First-principles data

* Ni3PtCo2Fe6 in Amm2, orthorhombic: DFT-PBEsol lattice constant a 3.521 Å, lattice constant b 5.051 Å, lattice constant c 15.15 Å
* PdZn4Ca in Cmmm, orthorhombic: DFT-PBE mean distance from Zn to its 6 nearest neighbours 2.642 Å
* BN in P-6m2, sheet, 2 layers: DFT-PBEsol (remark: doubtful) ionization potential 5.95 eV
* rocksalt TaC, (110) surface plane, 4.8 Å film: DFT-PBEsol computed band gap 0.00 eV
* In5Mg, (10-10) film, about 10 Å thick ({11-20} on the underlying hexagonal axes), with Al for the outermost In: DFT-PBE (remark: doubtful) density of states within about 0.2 eV of the Fermi level 0.392 states/eV per atom
* Ga2S2Te in I4_1md, tetragonal, neutral gallium self-interstitial (Ga(i)), 30-atom cell: r²SCAN+rVV10 computed widest gap near the Fermi level 1.022 eV, computed gap between filled and empty levels 0.000 eV
* c-BAs, (110) surface plane, 5.1 Å film: PBEsol+D3 computed band gap 0.00 eV [observed: BAs (cubic, F-43m): band gap 2.1 eV (single crystal, (110) face, approximate, interior of cleaved surface, p-type, possible tip-induced band bending, scanning tunnelling spectroscopy)]
* HfSi3O8 in C2/m, monoclinic, oxygen-site nitrogen (N(O)) (site 1 of 3), 6.25% N: vdW-DF net spin moment of the cell 1 μB, largest spin moment on one atom 0.835 μB
* HgCdSTe in P3m1, trigonal: SevenNet-l3i5 (machine-learned potential) volume 31.5 Å³/atom
* Fe3Mn in P4/mmm, tetragonal, neutral iron-on-manganese antisite defect (Fe(Mn)), 32-atom cell: DFT-PBEsol density of states within about 0.4 eV of the Fermi level 1.070 states/eV per atom, spin polarisation near the Fermi level 39.77 %, net spin moment of the cell 58.71 μB, largest spin moment on one atom 2.330 μB
* SnCdS3 in R-3, rhombohedral, cadmium-site bismuth (Bi(Cd)), 1 in 6: DFT-PBE substitution energy 0.80 eV
* BaNaP in P-62m, hexagonal, (10-10) surface plane, 13.6 Å film: DFT-PBEsol electron affinity 1.80 eV
* ZrV2 in I41/amd, Hf substituting for Zr, under +2.4% of biaxial strain in the (001) plane, 1 in 8: DFT-PBEsol substitution energy -0.05 eV
* WNbS4 in Cm, monoclinic, sheet, 2 layers: PBE+D3(BJ) cleavage energy 0.62 J/m2
* Pt4Zr3HfGe4 in P-43m, cubic: DFT-PBEsol hole mass (harmonic mean over directions) 0.386 m_e, shear modulus (Hill average) 65.44 GPa, Young's modulus (Hill average) 172.8 GPa, highest zone-centre vibration of the computed cell 242.1 cm⁻¹, energy of mixing from ZrPtGe and HfPtGe in the F-43m structure -0.276 meV/atom, Poisson's ratio (Hill average) 0.321
* HfTiO4 in I-4m2, (100) surface, 5.8 Å film: PW91 (remark: doubtful: the cells may differ in a second way, such as a distortion that only some of them made, so their differences needn't come from the stated change) ionization potential 6.65 eV
* SnGeBi4Te8 in C2/m, sheet, 2 layers: DFT (LDA) electron affinity 4.63 eV
* Co3Ru2Si5 in P4/mmm, tetragonal: DFT-PBEsol formation energy -0.58 eV/atom
* Ga3Al3As3Bi2Sb in Cm, monoclinic, (010) surface plane, 6.4 Å film: LAK ionization potential 4.92 eV
* CsAlO2 in Fd-3m: MACE-MPA-0 (machine-learned potential) formation energy -2.65 eV/atom
* NiPtSi in F-43m, cubic, (110) surface plane, 7.7 Å film: MACE-MPA-0 (machine-learned potential) surface energy 1.47 J/m2
* ZnSiO3 in P-1, triclinic, neutral zinc vacancy (V(Zn)), 30-atom cell: DFT-PBEsol mean outward shift of the defect site's first shell of neighbours 0.121 Å, largest shift of a host atom 0.259 Å
* hexagonal-diamond Ge, (11-20) surface plane, 10.0 Å film, hydrogen-capped: rSCAN electron affinity 3.37 eV
* auricupride (AuCu3): DFT-r2SCAN lattice constant a 3.737 Å, density 12.33 g/cm³, mean distance to the nearest neighbour 2.642 Å, shortest distance between two atoms 2.642 Å [observed: a = 3.749 Å (AuCu3 I type (L1_2))]